Calculated properties

Task: estimate the LDA result for an ultrathin sheet of Bi1 S2 Se2 V1 [Pm] (1 ML) (remark: doubtful: it includes the strain energy of another functional's geometry).
Answer: formation energy -0.40 eV/atom

Task: estimate the PBE+D3(BJ) result for ordered Zr0.5Ti0.5Se1.5Te0.5 [Pm].
Answer: formation energy -1.10 eV/atom